DFT results

crystal & space group & system & method & remark & ΔE$_{sub}$ [eV] \\
\hline
Ta$_3$WO$_6$ & R3 & molybdenum incorporated on the tantalum sublattice (Mo$_{Ta}$) (site 3 of 3), 1/12 substitution & r2SCAN & doubtful: the cells may differ in a second way, such as a distortion that only some of them made, so their differences needn't come from the stated change & -0.51 \\
D019 Ti$_3$In & P6$_3$/mmc & lead incorporated on the indium sublattice (Pb$_{In}$), 1/6 substitution & MS-B86bl & doubtful: it includes the strain energy of another functional's geometry & 0.15 \\
benitoite-type BaSi$_4$O$_9$ & - & gold incorporated on the silicon sublattice (Au$_{Si}$) (6-fold site), 1/8 substitution & LDA & doubtful: it includes the strain energy of another functional's geometry & 10.65 \\
Ca$_3$InO & Pm$\bar{3}$m & cadmium incorporated on the calcium sublattice (Cd$_{Ca}$), 1/21 substitution & PBEsol & - & 1.06 \\
Nb2GaC MAX phase & P63/mmc & N substituting for C, 1 in 8 & PBEsol & - & -0.91 \\
In$_3$Se$_4$ & R$\bar{3}$m & calcium incorporated on the indium sublattice (Ca$_{In}$) (3-fold site), 1/12 substitution & TM & doubtful: it includes the strain energy of another functional's geometry & -2.46 \\
La$_2$Au$_3$Cu & Pmm2 & cadmium incorporated on the gold sublattice (Cd$_{Au}$) (next to 3 Au), 1/12 substitution & HSE06 & - & 0.67 \\
LiNbO3-type zinc tin trioxide & R3c & iridium incorporated on the tin sublattice (Ir$_{Sn}$), 1/8 substitution & HSE06 & doubtful: it includes the strain energy of another functional's geometry & 3.51 \\
Ca3Ga5 & P21/m & Si substituting for Ga (site 1 of 3), 1 in 20 & PET-OMAD-S (machine-learned potential) & - & -0.06 \\
Cd5S3Se2 & Cm & Te substituting for S (site 1 of 2), 1 in 9 & r²SCAN+rVV10 & - & 0.80 \\
antiperovskite Mn4N & Pm-3m & In substituting for Mn (12-fold site), 1 in 32 & AM05 & doubtful: it includes the strain energy of another functional's geometry & -1.63 \\
wurtzite InN & P63mc & Se substituting for In, 1 in 24 & PBEsol & - & 3.63 \\
Mg3TaIr4 & P4/mmm & Ni substituting for Ir, 1 in 16 & PBEsol & - & 0.59 \\
Pb$_4$Cd$_2$Se$_3$Te$_3$ & Cm & gallium incorporated on the lead sublattice (Ga$_{Pb}$) (site 2 of 4), 1/12 substitution & HSE06 & doubtful: it includes the strain energy of another functional's geometry & 0.82 \\
Sn3Ge3Si4 & Cm & Al substituting for Ge (next to 1 Ge, 1 Si and 2 Sn), 1 in 9 & PBEsol & - & 0.41 \\
Mg$_2$Pt$_9$Ag & P4/mmm & copper incorporated on the magnesium sublattice (Cu$_{Mg}$), 1/4 substitution & vdW-DF-C09 & doubtful: it includes the strain energy of another functional's geometry & 1.99 \\